Calculated properties

interface of CoSi2(001) on Si(001), with half a plane of Co; HSE06 (remark: an idealized interface; the same calculation in r2SCAN failed its lab check); electron barrier: 0.81 eV; hole barrier: 0.35 eV
TiN deposited on 4H-SiC (0001); r2SCAN with HSE06 band edges (remark: this method failed its lab check); electron barrier: 1.72 eV; hole barrier: 1.42 eV
PdSi on Si(110), with segregated In; r2SCAN with HSE06 band edges (remark: this method failed its lab check); electron barrier: 0.65 eV; hole barrier: 0.47 eV
tetragonal CuAl2 (110) contact on cubic InAs (110); r2SCAN+rVV10 with HSE06 band edges (remark: this method failed a lab check: a barrier's change between two metals on one substrate); electron barrier: -0.54 eV; hole barrier: 0.83 eV
Hf2Au on AlAs(001); r2SCAN with HSE06 band edges (remark: this method failed its lab check); electron barrier: 0.73 eV; hole barrier: 1.26 eV
Ca deposited on ZnO (10-10); r2SCAN with HSE06 band edges (remark: this method failed its lab check); electron barrier: -0.54 eV; hole barrier: 3.04 eV
VNi2Ga on 4H-SiC(000-1); r2SCAN with HSE06 band edges (remark: this method failed its lab check); electron barrier: 1.41 eV; hole barrier: 1.73 eV
Sc3FeC4 deposited on GaN (10-10); r2SCAN with HSE06 band edges (remark: this method failed its lab check); electron barrier: 1.14 eV; hole barrier: 2.01 eV
Cu3Se2 deposited on ZnTe (001); r2SCAN with HSE06 band edges (remark: this method failed its lab check); electron barrier: 1.55 eV; hole barrier: 0.41 eV
TaSi2 deposited on Si (110), with Zr segregation; r2SCAN with HSE06 band edges (remark: this method failed its lab check); electron barrier: 0.49 eV; hole barrier: 0.63 eV
Tb2O3/Si heterojunction; r2SCAN with hybrid band edges (remark: a learned potential made the glass; this method failed its lab check; 4f levels left out); electron barrier: 1.455 eV; hole barrier: 2.587 eV
Pt3Pb deposited on Ge (100); r2SCAN with HSE06 band edges (remark: this method failed its lab check); electron barrier: 0.65 eV; hole barrier: 0.01 eV
P63/mcm Sc5Ge3(0001) on R-3m Ba2NF(0001); r2SCAN+rVV10 with HSE06 band edges (remark: this method failed a lab check: a barrier's change between two metals on one substrate); electron barrier: 0.82 eV; hole barrier: 1.02 eV
hexagonal LaGa2 (10-12) contact on tetragonal AgAlSe2 (101); r2SCAN+rVV10 with HSE06 band edges (remark: this method failed a lab check: a barrier's change between two metals on one substrate); electron barrier: 0.45 eV; hole barrier: 1.86 eV
Pbcn V2C(110) on F-43m TiCoSb(110); r2SCAN+rVV10 with HSE06 band edges (remark: this method failed a lab check: a barrier's change between two metals on one substrate); electron barrier: 0.54 eV; hole barrier: 0.86 eV
V5Si3 deposited on Ge (100); r2SCAN with HSE06 band edges; electron barrier: 0.57 eV; hole barrier: 0.09 eV
H interstitial at the TiN(111)/GaN(10-10) interface, at a coverage of 3.03 × 10¹⁴ atoms cm⁻²; HSE06 (remark: a lone dopant may differ; an idealized interface; the same calculation in r2SCAN failed its lab check on Si and Ge); electron barrier: 0.83 eV; hole barrier: 2.37 eV
P21/m Pt6Si5(001) on F-43m GaN(110); r2SCAN+rVV10 with HSE06 band edges (remark: this method failed a lab check: a barrier's change between two metals on one substrate); electron barrier: 0.52 eV; hole barrier: 2.49 eV
PtSi deposited on 3C-SiC (110); r2SCAN with HSE06 band edges (remark: this method failed its lab check); electron barrier: 0.57 eV; hole barrier: 1.65 eV
VB2 on diamond(001); r2SCAN with HSE06 band edges (remark: this method failed its lab check); electron barrier: 4.35 eV; hole barrier: 0.95 eV
tetragonal NbAs (101) contact on cubic Y3Al5O12 (110); r2SCAN+rVV10 with HSE06 band edges (remark: this method failed a lab check: a barrier's change between two metals on one substrate); electron barrier: 2.29 eV; hole barrier: 3.96 eV
B0.7Al0.3O1.5/GaN heterojunction; r2SCAN with hybrid band edges (remark: a learned potential made the glass; this method failed a lab check: barrier for electrons); electron barrier: 4.235 eV
Sc5Si3 deposited on Si (100), with Zr segregation; r2SCAN with HSE06 band edges (remark: this method failed its lab check); electron barrier: 0.16 eV; hole barrier: 0.96 eV
ScO1.29N0.14/Si heterojunction; r2SCAN with hybrid band edges (remark: a learned potential made the glass; this method failed its lab check); electron barrier: 1.734 eV; hole barrier: 2.204 eV